First-principles data

| Formula | Symmetry | System | Method | Remark | Result |
|---|---|---|---|---|---|
| splitting of Si(CH₃)(OH)₂–OSiH₃ (a cluster mimicking low-k organosilica) at the Si–O bond by NH₃ under aqueous conditions | - | 3 added explicit waters, c(etchant) = 1 mol/L, along the associative path | B3LYP-D4/C-PCM | this method missed its lab check | Gibbs free energy rise ΔG (25 °C, between the two barrier-defining points of ωB97M-V) 109.0 kJ mol⁻¹ |
| C-type Dy₂O₃ | - | gallium replacing dysprosium (Ga_Dy), site 8a, first shell 6 × O at 2.28 Å on average, in the dopant's best-case growth limit, with Ga at -3.89 eV and Dy at -7.83 eV versus their elemental reference phases | r²SCAN with HSE06 band edges + a polaron self-interaction correction | the guest's 4f shell is frozen; not checked against measurements | E_form at the VBM (q = +1) 0.48 eV |
| bare monoclinic HfO2(-111) | - | C atom (bonded to 3 H and N; C-N 1.48 Å) of intact adsorbed SiMe3(NMe2), coverage 0.76 per nm² | HSE06 ΔSCF on r²SCAN+rVV10 geometries | not checked against measurements | C 1s BE shift referenced to C attached to 3 H and one N in TMSDMA vapor -0.11 eV |
| AlCl adlayer on the Al-terminated θ-CuAl₂(001) surface | - | slab area 1.46 × 10⁻¹⁴ cm² per cell | rev-vdW-DF2 | - | WF at 0.7 per nm² 4.27 eV; layer-averaged Bader charge of the adsorbates at a surface density of 0.7 nm⁻² -0.38 e; WF at 2.7 per nm² 5.12 eV; layer-averaged Bader charge of the adsorbates at a surface density of 2.7 nm⁻² -0.13 e; WF at 4.1 per nm² 4.93 eV; WF at 8.2 per nm² 5.38 eV |
| La+Nb co-substituted ZrO₂ with the tetragonal P42/nmc structure (cation-site fractions: 6.25% La, 6.25% Nb) | - | 0 GPa, Zr₂₈La₂Nb₂O₆₄ quasirandom supercell, single configuration | HSE06 on r²SCAN+rVV10 geometries | not checked against measurements | highest occupied electronic level measured from that of the polar Pca2_1 structure, with energies lined up at the anions -0.14 eV; ΔEC relative to the polar Pca21 phase (aligned at the anions) 0.05 eV |
| thermal ALD of NbSi₂ on Si-terminated NbSi₂(101̄2) using Nb(N(CH₃)₂)5 followed by SiH₃Cl | - | doses: 10 Pa for 2 s then 100 Pa for 10 s, with 5 s purges | a mean-field microkinetic model on optB88-vdW//rev-vdW-DF2 (worse than guessing on published processes) | this model missed its lab check; growth from the precursor alone may be false; the model has no sink for the precursor's carbon, so any that stays limits growth; saturation is unsure, as dense layers rebuild the surface; no growth of NbSi2, with solid Si3N4 favoured; that may be false, as this functional puts deposition too far uphill; not yet steady | net growth per cycle (GPC) of Nb at 100 °C 0.00 atoms/nm²; net growth per cycle (GPC) of Si at 100 °C 0.0057 atoms/nm² |
| BBB* → B2* + B* on Rh(211) | - | - | harmonic transition-state theory on RPBE//rev-vdW-DF2 | the saddle has no imaginary mode on a rigid slab | base-10 logarithm of the per-site reverse rate constant in s⁻¹ at 300 °C and unit coverages 8.5 |
| Rh₂Si(001) surface | Pnma, orthorhombic | outer planes as cut: Rh/Si/Rh/Rh at depths of 0.0/0.3/0.9/1.7 Å, axes: 5.5 × 3.9 × 7.4 Å | rev-vdW-DF2 | not checked against measurements | surface energy σ 2.39 J m-2 |
| polar o-ZrO₂ with 3.12% of the cations replaced by Mn and 1.56% of the O sites left vacant as compensation | - | no applied stress, random alloy modelled by one Zr₃₁MnO₆₃ SQS, single-domain, axis convention: 1 the longest axis, 3 parallel to P on the fluorite-referenced branch | DFT (LDA) | not checked against measurements | stiffness tensor element c44 79 GPa; stiffness tensor element c55 84 GPa; stiffness tensor element c66 118 GPa |
| a-Si₃N₄ with an areal density of 4.3 per nm² for NH₂ and 4.3 per nm² for NH | - | reaction C6H4N3* + H2 → benzotriazole + H* at a full inhibitor layer of benzotriazole (bound by benzotriazole + NH2* → C6H4N3* + NH3; 3.4 per nm²), 1.16 nm² of surface per supercell | optB88-vdW//r²SCAN+rVV10 | r2SCAN+rVV10 missed its lab check on layers' densities and losses; its edge-sharing tetrahedra may be unusually reactive; one patch of a glass that a learned potential made; the slab has a lower form | ΔE‡ (from the adsorbed state) 2.45 eV; saddle-point energy relative to the isolated reactants 2.26 eV; adsorbed-product state energy with respect to the isolated reactants 0.19 eV; reaction energy from the separated reactants to the separated products 1.36 eV; energy of desorption of the volatile product 1.17 eV |
| Mo substituting for Si at the coincidence interface of tetragonal MoSi2(110) with Ti(0001) | - | antisite density one per 0.71 nm², 4:9 coincidence cell, 0.1° rotation, Ti strained by 2.8% and 2.5% | DFT-PBEsol | the same calculation in r2SCAN missed its lab check; an idealized interface, with no sites tried inside the Ti; a lower, rearranged form isn't counted; the conductor would break within itself first | per-antisite change in W_sep, Rice–Wang, antisite on the Ti fracture surface (embrittling if negative) 1.85 eV |
| gas-phase dissociative electron attachment e⁻ + BuPO3H2 → CH3CHCH2CH2P(O)(OH)2⁻ (rearranged) + H | - | parent molecule: butylphosphonic acid | PBE0-D3(BJ)//ωB97X-D3(BJ) | not checked against measurements | thermochemical threshold at 0 K 0.83 eV |
| gas-phase ion-pair formation e⁻ + Si(O)MeCl → SiMeCl⁺ + O⁻ + e⁻ | - | - | r²SCAN-D4//ωB97X-D3(BJ) | not checked against measurements | thermochemical threshold at 0 K 13.11 eV |
| gas-phase dissociation Ta(CH2Ph)Cl4⁺ → TaCl4⁺ + CH2Ph | - | - | ωB97M-V//ωB97X-D3(BJ) | not checked against measurements | dissociation energy at 0 K 1.01 eV |
| Be-doped, O-deficient tetragonal HfO₂ (P42/nmc) with Be on 3.12% of cation sites and compensating vacancies on 1.56% of O sites | - | 0 GPa, Hf₃₁BeO₆₃ quasirandom supercell, single configuration | DFT (LDA) | not checked against measurements; the tetragonal cell is distorted, and is tetragonal only on average | shortest edge length of the pseudo-cubic unit cell 5.012 Å; intermediate-length cell edge in the pseudocubic setting 5.014 Å; max(apc, bpc, cpc) 5.098 Å |
| SiHMe3 adsorbed on bare Ti(0001) | - | adsorbed without dissociation, 0.84/nm² | rev-vdW-DF2 | the program warned about an electronic state; at best metastable, as a reacted form is lower in r2SCAN+rVV10 | shortest bond from adsorbate H to surface Ti 2.11 Å |
| amorphous Ta2O5 | - | reaction Ta-O + NH3 → Ta-NH2 + H-O of one molecule with one Ta-O bond, at one 1.92 Å bond picked for a low product, with the attacked Ta bonded to 5 O, and the leaving O to 2 Ta at an angle of 153° to the bond, before the molecule comes | r²SCAN+rVV10 | a learned potential made the glass | net atomic charge on the attacked Ta (Bader) 2.95 e; AIM charge on the departing oxygen atom -1.17 e |
| diamond-cubic Ge | - | oxygen on a lattice site (O_Ge), global-minimum configuration found for each charge state | DFT-r2SCAN | - | minimum principal component of the elastic dipole tensor for q = 0 (positive = expansive) -10.4 eV; P2 (q = 0), elastic dipole tensor eigenvalue with P1 ≤ P2 ≤ P3 (positive for expansion) -10.4 eV; P1 in the 0 charge state (elastic dipole principal values ordered P1 ≥ P2 ≥ P3, positive for dilatation of the crystal) 3.9 eV |
| the gas-phase reaction AlMe2(SiH3) → AlMe2 + SiH3 | - | - | r²SCAN-D4//PBE0-D3(BJ) | not checked against measurements | bond dissociation enthalpy, ΔH_298 273.0 kJ mol⁻¹ |
| amorphous In-Ga-Zn-O (In:Ga:Zn = 5:1:6) | - | O atom (neighbours Ga at 1.94 Å (which has 4 O), Zn at 1.99 Å (4 O), Zn at 2.00 Å (4 O), Zn at 2.10 Å (4 O); 2.54 Å from the defect) at interstitial H (charge 0; as H on metal; nearest metals Ga at 1.8 Å, Zn at 2.6 Å, Zn at 2.7 Å, Ga at 2.7 Å and In at 3.1 Å) | HSE06 on r²SCAN geometries | a learned potential made the glass; this form is never the stable one in HSE06 | Ns↑ − Ns↓ in the atom's PAW sphere 0.004 electrons; p contribution to the atom's net spin in its projector augmented-wave (PAW) sphere 0.054 electrons |
| an isolated pair of neutral Se and Xe atoms | - | lowest electronic state found, head-on collision, by centre-of-mass energy | scalar-relativistic PBE0 | not checked against measurements | minimum approach distance at an energy of 1000 eV 0.681 Å; minimum approach distance at an energy of 3000 eV 0.478 Å |
| C at the Ru(0001)/β-Si₃N₄(0001) coincidence interface | - | one solute per 1.58 nm² of interface, lattice-matched at 25:3 surface cells with a 30° twist, mismatch strain of 2.6% and 2.6% taken up by Si₃N₄ | DFT-r2SCAN | not checked against measurements; an idealized interface, with no sites tried inside the Si3N4; includes a transfer of charge that parted faces wouldn't have | ΔEFS of an interstitial solute, bulk Ru site to Si₃N₄ fracture surface (negative if bound) -0.29 eV |
| SnO2 (P42/mnm) with W on 3.12% of the Sn sites (8.6×10²⁰ cm⁻³) | - | periodic array of neutral dopants, at the undoped r2SCAN lattice, no spin-orbit coupling | TASK on r²SCAN geometries | not checked against measurements; dopant states pin the Fermi level, so the carrier count is an estimate | calculated mean energy of the majority-spin W d level in the gap (above the valence band edge) 1.94 eV; calculated bottom of the majority-spin W d level in the gap (above the valence band edge) 1.93 eV; calculated top of the majority-spin W d level in the gap (above the valence band edge) 1.94 eV; filling of the majority-spin W d level in the gap 100 %; share on W of the majority-spin W d level in the gap 71 % |
| InAl7N8 | Cm | interstitial C, an ordered alloy, in the growth that favours it most, with chemical potentials relative to the elements of 0 eV for C | r²SCAN with HSE06 band edges | a lower state may be missing; not checked against measurements | E_form at the VBM (q = +2) 0.82 eV; E_form at the VBM (q = +1) 2.74 eV; E_form at the VBM (q = 0) 5.49 eV; E_form at the VBM (q = -1) 9.26 eV; E_form at the VBM (q = -2) 13.36 eV; defect formation enthalpy with the Fermi energy at midgap 5.01 eV |
| rhenium at the Σ3 (110) twist boundary in body-centered cubic molybdenum | - | one segregated atom for every 0.84 nm² of boundary | DFT-PBEsol | only its sign in r2SCAN was checked against measurements | Rice-Wang ΔW_sep per solute, no solute migration to a better surface site after cleavage (< 0 embrittling) 0.15 eV |
| a-InZnO (In:Zn = 1:3) | - | O atom (neighbours Zn at 1.96 Å (which has 3 O), In at 2.12 Å (5 O), Zn at 2.20 Å (4 O), In at 2.24 Å (6 O); 2.62 Å from the defect) at an O vacancy (charge +1; the missing O was bonded to 4 Zn; nearest metals Zn at 1.7 Å, Zn at 2.0 Å, Zn at 2.4 Å, Zn at 2.5 Å and Zn at 3.4 Å) | LAK on r²SCAN geometries | a learned potential made the glass; this form is never the stable one in HSE06 | Ns↑ − Ns↓ in the atom's PAW sphere 0.006 electrons; p contribution to the atom's net spin in its projector augmented-wave (PAW) sphere 0.036 electrons |
| wurtzite AlN | - | nickel interstitial (Niᵢ), in the lowest-energy configuration along its migration path | DFT-r2SCAN | the supercell may bias an open shell's anisotropy; not checked against measurements | lowest principal value of the defect elastic dipole, q = +2, Fermi energy at the valence-band maximum (expansion positive) 6.4 eV; median eigenvalue of Pij for q = +2 and EF = Ev (positive = lattice expansion) 6.4 eV; maximum principal elastic dipole, charge +2, EF − E_VBM = 0 (positive for expansion) 18.5 eV |
| Ir* on Ir(111) in the presence of 9.7 preadsorbed O* per nm² | - | slab area 1.03 × 10⁻¹⁴ cm² per cell | RPBE//rev-vdW-DF2 | the same calculation in rev-vdW-DF2 missed its lab check on clean surfaces; the layer rearranges into a higher form than its reference, and a lower one may exist; the search may have missed a lower arrangement of the layer | formation energy relative to Ir(s) 0.84 eV; ΔE_ads relative to the clean surface (positive = weaker adsorption) -0.88 eV |
| bare (100) face of TiN | - | surface Ti atom (bonded to 5 N, and to N of the adsorbate; level with the adsorbate-free surface's top heavy atom; one of 2 alike) beside intact adsorbed benzotriazole, adsorbate coverage of 0.86 per nm² | RPBE ΔSCF on r²SCAN+rVV10 geometries | its lab check passed, but had no case like this; its calibration, in a metal, may not carry over | binding energy Eb of the titanium 2p3/2 level with respect to the Fermi energy after calibration to one experimental line 454.85 eV |
| reaction Ru(EtCp)2(g) + Al(C2H5)3(g) → RuAl(s) + 2 cyclo[C(CHCH3)CHCHCHCH](g) + 3/2 C2H4(g) + 3/2 C2H6(g) + H2(g) | - | - | rev-vdW-DF2 | this method missed its lab check, putting depositions too far uphill | reaction energy (electronic) 1.37 eV; reaction free energy at 200 °C with each gas at 1 bar -1.76 eV; reaction free energy at 300 °C with each gas at 1 bar -2.34 eV; reaction free energy at 400 °C with each gas at 1 bar -2.91 eV |
| elementary step CH₃NCH* → CH₂NCH* + H* on the Ru/Si-terminated (110) surface of RuSi in the CsCl structure type | - | - | optB88-vdW//rev-vdW-DF2 | not checked against measurements | reaction energy for separately adsorbed reactants and products 0.73 eV |
| wurtzite ZnO | - | hydrogen interstitial (Hᵢ), charge +1, C3v symmetry, local vibrational mode: the highest of 3, mainly a stretch of O-H | DFT-r2SCAN | - | change in harmonic wavenumber upon deuteration at the defect's H site -1008.6 cm⁻¹; harmonic frequency ratio r = ω(H)/ω(D) for deuterium substitution of the defect's hydrogen 1.375; Δω_harm (¹⁶O → ¹⁸O at an O site 0.97 Å from the defect H) -11.6 cm⁻¹ |